{"compound": "amorphous Ga2O3 (a-Ga2O3)", "system": "O atom (bonded to 3 Ga; 3.05 Å from the defect) at interstitial H (charge +1; as a hydroxyl; nearest metals Ga at 2.5 Å, Ga at 2.6 Å, Ga at 2.6 Å, Ga at 3.2 Å and Ga at 3.3 Å)", "method": "r2SCAN", "remark": "such values missed their lab check; a learned potential made the glass", "electric quadrupole coupling constant C_Q of the O-17 nucleus [MHz]": 4.71, "EFG tensor asymmetry": 0.19}
{"compound": "two-atom system of uncharged Sb and Pb in free space", "system": "lowest electronic state found, relative to the separated-atom limit", "method": "scalar-relativistic Hartree-Fock", "remark": "not checked against measurements; lacks spin-orbit coupling, which matters here", "interatomic potential at 1.2 Å [eV]": 155.2, "interatomic potential at 1.3 Å [eV]": 101.6, "interatomic potential at 1.4 Å [eV]": 67.21, "interatomic potential at 1.5 Å [eV]": 44.85, "interatomic potential at 1.6 Å [eV]": 30.04, "interatomic potential at 1.8 Å [eV]": 13.33}
{"compound": "reaction CF2ClI⁺(g) → CF2Cl(g) + I⁺(g)", "method": "ωB97M-V//ωB97X-D3(BJ)", "remark": "not checked against measurements", "dissociation energy at 0 K [eV]": 2.34}
{"compound": "gaseous ZrCp2Cl2⁺", "system": "doublet, cation of: dichlorobis(cyclopentadienyl)zirconium", "method": "ωB97X-D3(BJ)", "shortest central atom–ligand distance d(Zr–C) [Å]": 2.478, "longest centre–ligand distance r_max(Zr–C) [Å]": 2.596, "central atom–ligand distance d(Zr–Cl) [Å]": 2.340, "∠Cl–Zr–Cl [°]": 100, "narrowest Cl-Zr-Cp angle [°]": 107, "widest Cl-Zr-Cp bond angle [°]": 111}
{"compound": "AlH(CH3)2Cl* + TaCl4* -> Al(CH3)2Cl* + TaHCl4* on Al-terminated Al3Ta (110)", "method": "harmonic transition-state theory on RPBE//rev-vdW-DF2", "remark": "the program warned about an electronic state; the barrier may be too low, as DFT didn't follow the whole path; a much lower path may exist", "log10 of the forward rate constant in s⁻¹ at 200 °C, per site at unit coverages": -8.1, "log10 of the forward rate constant in s⁻¹ at 300 °C, per site at unit coverages": -4.6, "log10 of the forward rate constant in s⁻¹ at 400 °C, per site at unit coverages": -2.2}
{"compound": "HF-mediated Zr–O bond scission in the ZrO2 model cluster Zr(OH)2F-OZr(OH)3 in water", "system": "with 3 extra explicit water molecules and 1 M etchant, route where the new group first attaches to the metal", "method": "PBE0-D3(BJ)/SMD//B3LYP-D4", "remark": "this method missed its lab check; includes the metal's uptake of water; the metal may hold too few waters; forms with a further bridge, which can be much lower, were left out", "Gibbs free energy of the reactant complex relative to the separated reactants at 25 °C [kJ mol⁻¹]": -51.0, "Gibbs free energy of the first transition state (Zr-F bond formation and H transfer) relative to the separated reactants at 25 °C [kJ mol⁻¹]": -14.2, "G(intermediate) − G(separated reactants) at 25 °C (bond intact, new non-aqua ligand on the metal) [kJ mol⁻¹]": -65.8, "free energy of the second transition state (Zr–O bond breaking) relative to the isolated reactants at 25 °C [kJ mol⁻¹]": -57.8, "Gibbs free energy of the product complex relative to the separated reactants at 25 °C [kJ mol⁻¹]": -75.1}
{"compound": "the Al adatom on Ca-terminated C15 Al2Ca(111)", "system": "top atoms shifted to the lowest form found in the cut's own cell", "method": "r2SCAN", "remark": "this method missed its lab check on pure metals' adatoms; uses lower magnetic states in which it wasn't relaxed; this form of the face wouldn't be stable in equilibrium", "saddle-point energy for migration relative to the initial site [eV]": 0.70, "effective diffusion barrier, formation energy plus migration barrier, stoichiometric crystal at 300 °C [eV]": 1.59}
{"compound": "clean Si(001)-(2×1) surface", "system": "reaction As (adatom) + Si (top layer) → As (top layer) + Si (adatom) (an adatom's exchange into the top layer), surface supercell of 2.36 nm²", "method": "r2SCAN+rVV10", "remark": "not checked against measurements; a bare dimer is flat rather than buckled in some state", "ΔrE [eV]": -0.36}
{"compound": "a single Ta adatom on bare θ-TaN(0001), ending in Ta", "method": "RPBE", "remark": "the same calculation in r2SCAN+rVV10 missed its lab check on metal adatoms", "adatom adsorption energy, E_ads = E(slab+atom) − E(slab) − E(atom) [eV]": -6.182}
{"compound": "an isolated pair of neutral Ne and W atoms", "system": "lowest electronic state found, spin-unrestricted", "method": "scalar-relativistic r2SCAN", "mean-square total spin ⟨S²⟩ at a distance of 0.6 Å": 2.01, "mean-square total spin ⟨S²⟩ at a distance of 0.7 Å": 0.00, "mean-square total spin ⟨S²⟩ at a distance of 0.8 Å": 0.00, "mean-square total spin ⟨S²⟩ at a distance of 0.9 Å": 0.00, "mean-square total spin ⟨S²⟩ at a distance of 1 Å": 0.00, "mean-square total spin ⟨S²⟩ at a distance of 1.1 Å": 0.00}
{"compound": "polar orthorhombic (Pca21) HfO2 with Zr on 75% of the cation sites, with the dopants filling adjacent cation planes in turn, normal to the polar phase's c axis", "system": "stress-free, Zr24Hf8O64 cell, single domain, axis 1 the long one and 3 along the polarization as counted from fluorite", "method": "LDA", "remark": "not checked against measurements", "piezoelectric stress coefficient e33 [C/m²]": -1.69, "piezoelectric stress coefficient e31 [C/m²]": -1.22, "piezoelectric stress coefficient e32 [C/m²]": -1.61, "piezoelectric stress coefficient e15 [C/m²]": -0.18, "piezoelectric stress coefficient e24 [C/m²]": 0.76}
{"compound": "amorphous mixed oxide of indium, gallium and zinc in the atomic proportions 2:1:1", "system": "O atom (bonded to 2 In and 1 Ga; to 2 In and 2 Ga without the defect; 2.60 Å from the defect) at an O vacancy holding two H (charge 0; as two H on metals; the missing O was bonded to 1 In, 1 Ga and 1 Zn; nearest metals Zn at 1.5 Å, Ga at 2.0 Å, In at 2.2 Å, Ga at 2.8 Å and Zn at 3.7 Å)", "method": "LAK on r2SCAN geometries", "remark": "such values missed their lab check; a learned potential made the glass; the sign means little, as η is near 1", "electric quadrupole coupling constant C_Q of the O-17 nucleus [MHz]": -3.93}
{"compound": "bare Co(0001)", "system": "ordered monolayer of the phosphonic acid C4H11O3P (R-PO(OH)2 → RPO3* + H2, R = butyl)", "method": "rev-vdW-DF2", "remark": "this kind of calculation missed its lab check", "grafting density giving the lowest per-molecule energy (of 3.17, 3.81 and 4.76) [molecules/nm²]": 4.76}
{"compound": "(01-12) InF3", "system": "ligand transfer F* + BCl3 → Cl* + BFCl2, which hands Cl to a top In atom (originally bonded to 6 F; already with 1 Cl in place of as many F), cell area 1.17 nm²", "method": "HSE06-D3(BJ)//r2SCAN+rVV10", "remark": "not checked against measurements", "reactant adsorption energy before reaction (negative means binding) [eV]": -1.32, "ΔE (separated reactants → separated products) [eV]": -0.63, "ΔE from separated reactants to adsorbed products, prior to desorption [eV]": -2.09, "product desorption energy [eV]": 1.46}
{"compound": "gaseous IrCp(C2H4)2", "system": "name: (cyclopentadienyl)bis(ethylene)iridium", "method": "ωB97X-D3(BJ)", "shortest central atom–ligand distance d(Ir–C) [Å]": 2.096, "longest centre–ligand distance r_max(Ir–C) [Å]": 2.271, "C2H4-Ir-C2H4 angle [degrees]": 94, "C2H4-Ir-Cp angle [degrees]": 133}
{"compound": "hexagonal SiC", "space_group": "P6_3mc, hexagonal", "system": "Ti substituting for Si at the (0001) single Shockley-type stacking fault, (4,2) in Zhdanov notation,, 6H stacking, Zhdanov indices ordered towards the Si face, total charge 0 e", "method": "PBEsol on r2SCAN geometries", "remark": "not checked against measurements", "E_seg at the site nearest the fault plane, negative for binding [eV]": 0.054, "E_seg at the most stable site near the fault, negative for binding [eV]": -0.006}
{"compound": "amorphous mixed oxide of indium, gallium and zinc in the atomic proportions 1:3:2", "system": "O atom (bonded to 2 Ga and 1 Zn; 3.35 Å from the defect) at an O vacancy (charge +2; the missing O was bonded to 1 In, 1 Ga and 1 Zn; nearest metals Zn at 2.4 Å, In at 2.9 Å, Ga at 3.2 Å, Ga at 3.3 Å and Ga at 3.4 Å)", "method": "r2SCAN", "remark": "not checked against measurements; a learned potential made the glass; without the cell's charged background, about 0.2 eV higher per unit of positive charge; with the core hole its sign may differ", "initial-state chemical shift of the O 1s binding energy from its mean in the defect-free film [eV]": 0.13, "initial-state oxygen 1s core-electron binding energy minus that of the same atom without the defect [eV]": -0.09}
{"compound": "free-standing ZrO2 slab (parent phase: non-polar orthorhombic Pbcn, orientation: (001), cation layers: 6)", "system": "hkl in the 5.0 × 5.6 × 5.2 Å cell setting, 1 H2O/28 Å² adsorbed on each face", "method": "LDA on r2SCAN+rVV10 geometries", "remark": "not checked against measurements; the Pbcn crystal isn't quite a minimum; it may have no barrier to the lower form; sensitive to the arrangement of H; only metastable", "abs(E_vac(top face) − E_vac(bottom face)) [eV]": 0.00}
{"compound": "amorphous InGaZnO4 (a-InGaZnO4)", "system": "O atom (bonded to 3 In; 2.87 Å from the defect) at interstitial H (charge -1; as H on metal; nearest metals Zn at 1.6 Å, In at 2.0 Å, Zn at 2.5 Å, Zn at 2.5 Å and Ga at 3.0 Å)", "method": "r2SCAN", "remark": "not checked against measurements; a learned potential made the glass; usually not the lowest form at this charge; without the cell's charged background, about 0.2 eV higher per unit of positive charge; with the core hole its sign may differ", "initial-state chemical shift of the O 1s binding energy from its mean in the defect-free film [eV]": -0.31, "initial-state oxygen 1s core-electron binding energy minus that of the same atom without the defect [eV]": 0.00}
{"compound": "shorted metal-ferroelectric-metal structure of Pca2_1 ZrO2(001) with Ag(111) as top and bottom electrodes", "system": "8 cation monolayers, single-domain state, abrupt contacts to face-centred cubic Ag strained onto the film, P defined relative to centrosymmetric cubic fluorite", "method": "PBEsol on r2SCAN+rVV10 geometries", "remark": "the same calculation in r2SCAN+rVV10 missed its lab check; the electrode is strained by up to 5.3%; includes any change in the interface's bonding", "change in electron Schottky barrier height on polarization reversal (P away from minus toward the electrode) [eV]": 0.16}
{"compound": "bare Ge(100), with buckled dimers (p(2×2))", "system": "reaction Ge2H6 → GeH2(GeH3)* + H*, 1.28 nm² cell", "method": "rev-vdW-DF2//r2SCAN+rVV10", "remark": "not checked against measurements", "reaction energy with the products still adsorbed, referenced to the separated reactants [eV]": -1.34}
{"compound": "Si-I", "system": "pair made of a carbon interstitial defect and a substitutional zinc dopant (C_i–Zn_Si), charge -1, spin 1/2, about C2v symmetry, nucleus: Si with 4 Si at 2.34 to 2.36 Å, 5.2 Å from the atom with the most spin, mean of 4 alike", "method": "HSE06", "remark": "a lower, rearranged state exists; the isotropic part lacks core polarization", "A_iso(²⁹Si) [MHz]": -15.9, "anisotropic part b of the silicon-29 hyperfine interaction (where A∥ = a + 2b) [MHz]": -1.37}
{"compound": "layered hexagonal (held flat) AlN with B on 8.33% of the cation sites", "system": "clamped to the wurtzite phase's (0001) plane at -2% biaxial strain, one quasi-random Al44B4N48 cell", "method": "r2SCAN", "remark": "not checked against measurements", "total energy relative to the wurtzite-structure film [meV per formula unit]": 521.0}
{"compound": "InCp adsorbed on bare bixbyite In2O3(111)", "system": "molecular adsorption, coverage 0.56 nm⁻²", "method": "r2SCAN+rVV10", "remark": "not checked against measurements; partly dissociated, with a bond stretched by over 18%; electrons probably enter the slab's conduction band, so it's sensitive to the cell and method; a lower structure may have been missed", "Ead (negative values indicate attraction to the surface) [eV]": -1.29}
{"compound": "β-Si3N4", "system": "iridium interstitial defect (Ir_i), net magnetization 1 μB (q = -2), 0 μB (q = -3), metastable geometry for q = -3", "method": "DD-r2SCAN", "remark": "one charge is never the lowest (negative U)", "ΔQ (-2/-3) [amu^½ Å]": 1.01, "largest single-atom relaxation between charge states -2 and -3 [Å]": 0.08}
{"compound": "wurtzite GaN", "system": "pair made of a nitrogen-site vacancy and iron incorporated on the gallium sublattice (V_N–Fe_Ga), charge +2, spin 2, about Cs symmetry, nucleus: Fe with 3 N at 1.93 Å, part of the defect and with the most spin", "method": "DD-PBE0 on HSE06 geometries", "Voronoi atomic spin population ρ [electrons]": 3.704}
{"compound": "Si–O bond cleavage in Si(OH)2F-OSi(OH)3 (SiO2 cluster model) by OH⁻ and N(CH3)4⁺ in aqueous solution", "system": "associative mechanism, 3 additional explicit waters, preformed etchant complex at 1 mol/L", "method": "PBE0-D3(BJ)/SMD//B3LYP-D4", "remark": "this method missed its lab check", "Gibbs free energy of the reactant complex relative to the separated reactants at 25 °C [kJ mol⁻¹]": -51.6, "Gibbs free energy of the first transition state (Si-O bond formation and H transfer) relative to the separated reactants at 25 °C [kJ mol⁻¹]": -10.1, "relative Gibbs energy of the intermediate adduct (25 °C, separated reactants taken as zero) [kJ mol⁻¹]": -39.8, "free energy of the second transition state (Si–O bond breaking) relative to the isolated reactants at 25 °C [kJ mol⁻¹]": -2.3, "Gibbs free energy of the product complex relative to the separated reactants at 25 °C [kJ mol⁻¹]": -37.1}
{"compound": "structural model 4 of SiO2 on (001)-oriented Si", "system": "mean line of the regular O atoms inside the amorphous SiO2 in a stack", "method": "HSE06 ΔSCF", "remark": "one small model of the interface", "O 1s binding energy relative to the Si valence band maximum, calibrated to one experimental peak [eV]": 532.27}
{"compound": "amorphous Si36N22C28H54 (SiCN:H, [H] = 39 at.%)", "system": "reaction Si-C + CH3OH → Si-OCH3 + H-C of one molecule with one Si-C bond, before reaction, with the molecule adjacent to one 1.96 Å bond selected for low transition-state energy, the Si under attack bound to 1 N and 3 C, the leaving C to 1 H and 3 Si at 102°, 111° and 121° from the bond", "method": "r2SCAN+rVV10", "remark": "the glass is a bond-switching model", "Bader charge on Si at the site of attack [e]": 2.80, "atoms-in-molecules (AIM) net charge of the leaving carbon [e]": -2.05, "Bader charge on the O atom of the molecule [e]": -1.18, "AIM charge on the hydrogen atom being transferred [e]": 0.60}
{"compound": "sinoite (Si2ON2)", "system": "calcium incorporated on the silicon sublattice (Ca_Si)", "method": "HSE06", "remark": "this charge state isn't settled", "shortest Ca–O bond length, q = -1 [Å]": 2.05, "calcium displacement from the lattice site in the -1 charge state [Å]": 1.81, "shortest Ca–O bond length, q = -2 [Å]": 2.05, "calcium displacement from the lattice site in the -2 charge state [Å]": 0.44}
{"compound": "SiF3N(CH3)2* → N(CH3)2* + SiF3* on Si-terminated C54-TiSi2(111)", "method": "harmonic transition-state theory on rev-vdW-DF2", "remark": "this method missed its lab check on barriers; the barrier may be too low, as DFT didn't follow the whole path; DFT didn't follow the whole path", "log10 k_fwd (s⁻¹) at 200 °C": 5.4, "log10 k_fwd (s⁻¹) at 300 °C": 6.5, "log10 k_fwd (s⁻¹) at 400 °C": 7.3, "lg(k_rev/s⁻¹) at 300 °C, site-normalised, unit coverages": 4.3, "log10 of the reactive sticking coefficient at 300 °C": -6.4}
{"compound": "Bi solute at the Σ7(321)[-111] STGB of fcc Au", "system": "Au-site substitution, d = 1.4 Å from the GB plane, GB area per solute 0.95 nm²", "method": "r2SCAN", "remark": "this method missed its lab check", "impurity segregation energy with respect to the substitutional position in bulk Au (negative = attractive) [eV]": -0.61}